DFT results

formula	system	theory	remark	result
amorphous HfO₂ surface bearing 6.7 OH groups per nm²	reaction [C4H9S]* + LaCp3 → C5H5* + [C4H9S]La(C5H5)2 (LaCp3 = tris(cyclopentadienyl)lanthanum) at a full inhibitor layer of butanethiol (bound by BuSH + OH* → C4H9S* + H2O; 3.3 per nm²), less one molecule per cell,, 1.19 nm² supercell, gas pressure 10 Pa	transition-state theory on rev-vdW-DF2//r²SCAN+rVV10	not checked against measurements; no saddle was found; one patch of a glass that a learned potential made; the products lie above the transition state; with estimated vibrations	log10 of the net rate per site in s⁻¹ at 150 °C, for this reaction in the absence of competing ones -17.7; log10 of the net rate per site in s⁻¹ at 250 °C, for this reaction in the absence of competing ones -12.8; log10 of the net rate per site in s⁻¹ at 350 °C, for this reaction in the absence of competing ones -9.8
β-Si3N4(0001) with 6.0 OH and 6.0 NH per nm², carrying the product of O-H* + Ru(PhEt)(Et-chd) → O-Ru(PhEt)(Et-chd·H)*	H2 adsorbed, A = 1.50 nm² per cell	r²SCAN+rVV10	the slab has a lower form	shortest distance from the molecule's H to the surface's O 2.59 angstrom; net charge of the adsorbed molecule by Bader charge analysis 0.00 e
bare Cu(110) surface	reaction [C4H9S]* + MoO2Cl2 → Cl* + [C4H9S]MoO2Cl at a full inhibitor layer of butanethiol (bound by BuSH → C4H9S* + ½ H2; 5.6 per nm²), 1.08 nm² supercell, gas pressure 10 Pa	transition-state theory on optB88-vdW//r²SCAN+rVV10	not checked against measurements; a lower path may exist; from a constrained structure, not a true saddle; the top may be a constrained point on the way into the layer; with estimated vibrations	log10 of the net rate per site in s⁻¹ at 250 °C, for this reaction in the absence of competing ones -22.1; log10 of the net rate per site in s⁻¹ at 400 °C, for this reaction in the absence of competing ones -17.1; log10 of the net rate per site in s⁻¹ at 550 °C, for this reaction in the absence of competing ones -13.9
wurtzite CoO(0001) with 5.7 bridging OH per nm² (a model of native cobalt oxide)	ethanol adsorbed, A = 1.40 nm² per cell	transition-state theory on HSE06-D3(BJ)//r²SCAN+rVV10	not checked against measurements; includes a rearrangement of the surface	Arrhenius parameter E_a of molecular desorption at 250 °C 1.06 eV; log10 of the first-order rate constant for molecular desorption in s⁻¹ at 150 °C 4.0; log10 of the first-order rate constant for molecular desorption in s⁻¹ at 250 °C 6.4; log10 of the first-order rate constant for molecular desorption in s⁻¹ at 350 °C 8.1; log10 of the first-order rate constant for molecular desorption in s⁻¹ at 450 °C 9.2
rutile SnO₂(110) bearing 4.7 on-top (terminal) OH and 4.7 bridging OH per square nanometre	MoO2Cl2 adsorbed on a full inhibitor layer of (dimethylamino)trimethylsilane (bound by SiMe3(NMe2) + H* → SiC3H9* + C2H7N; 2.3 per nm²), A = 1.29 nm² per cell	HSE06-D3(BJ)//r²SCAN+rVV10	not checked against measurements; sensitive to the slab's thickness	E_ads of the molecule (negative = bound) -0.47 eV
Ge(100)-(2×1), with one H on each dimer atom	reaction Ge-H* + aniline → Ge-NHPh* + H2, 1.28 nm² cell, gas at 10 Pa	transition-state theory on optB88-vdW//r²SCAN+rVV10	r2SCAN+rVV10 missed its lab check on sticking probabilities; a lower path may exist; with estimated vibrations	log10 of the net rate per site in s⁻¹ at 150 °C, for this reaction in the absence of competing ones -17.8; log10 of the net rate per site in s⁻¹ at 250 °C, for this reaction in the absence of competing ones -14.5; log10 of the net rate per site in s⁻¹ at 350 °C, for this reaction in the absence of competing ones -12.3; log10 of the net rate per site in s⁻¹ at 450 °C, for this reaction in the absence of competing ones -10.6
bare Rh(111)	reaction Ru(EtCp)2 → C14H17Ru* + H* (by C-H scission; Ru(EtCp)2 = bis(ethylcyclopentadienyl)ruthenium), 0.99 nm² cell	RPBE//r²SCAN+rVV10	not checked against measurements; its electronic state is in doubt; r2SCAN+rVV10's magnetism here may be an artefact	energy of the adsorbed products relative to the separated reactants, with surface annealing 0.53 eV
bare TiN(100)	Mo(CO)6 adsorbed on a full inhibitor layer of trichloro(propyl)silane (bound by Si(nPr)Cl3 → SiC3H7Cl2* + Cl*; 1.7 per nm²), 1.78 nm² cell, gas at 10 Pa	transition-state theory on r²SCAN+rVV10	not checked against measurements; with estimated vibrations	common logarithm of the fraction of sites occupied by the intact molecule at equilibrium at 250 °C, disregarding reactions -4.0
bare W(110) surface	reaction [C4H9S]* + HfCp(NMe2)3 → NMe2* + [C4H9S]Hf(C5H5)(NMe2)2 (HfCp(NMe2)3 = (cyclopentadienyl)tris(dimethylamido)hafnium) at a full inhibitor layer of butanethiol (bound by BuSH → C4H9S* + ½ H2; 6.1 per nm²), A = 1.48 nm² per cell	optB88-vdW//r²SCAN+rVV10	not checked against measurements; an inhibitor lifts off the surface, over an unknown barrier; from a constrained structure, not a true saddle	apparent activation energy relative to the separated reactants 7.91 eV; E_a from the adsorbed state 8.63 eV
amorphous SiO₂ surface bearing 4.1 OH groups per nm²	H2 adsorbed on a full inhibitor layer of octylphosphonic acid (bound by OctPO3H2 + OH* → PC8H18O3* + H2O; 4.1 per nm²), 1.45 nm² supercell, gas pressure 10 Pa	transition-state theory on r²SCAN+rVV10	this method missed its lab check on layers' densities and losses; one patch of a glass that a learned potential made; the reference surface relaxed to a lower form; the slab has a lower form	common logarithm of the fraction of sites occupied by the intact molecule at equilibrium at 250 °C, disregarding reactions -8.6
bare Ru(0001) surface	reaction Ni(dmap)2 → Ni(dmap)* + dmap* (Ni(dmap)2 = bis(1-dimethylamino-2-propoxo)nickel), A = 1.57 nm² per cell	rev-vdW-DF2//r²SCAN+rVV10	r2SCAN+rVV10 missed its lab check on barriers; the saddle may be that of another motion	apparent activation energy relative to the separated reactants -2.75 eV
Cu2O(100) with 5.6 bridging OH per nm² (a model of copper's native oxide), carrying the product of O-H* + Ru(EtCp)(NC4H4) → O-Ru(EtCp)* + pyrrole	reaction Ru(EtCp)* + H2 → RuH* + EtCpH, 1.43 nm² supercell, gas pressure 10 Pa	transition-state theory on optB88-vdW//r²SCAN+rVV10	not checked against measurements; a spin crossing wasn't calculated; the precursor's own reaction is doubtful; with estimated vibrations	log k (base 10, k in s⁻¹) for the surface reaction from the adsorbed state at 250 °C 0.4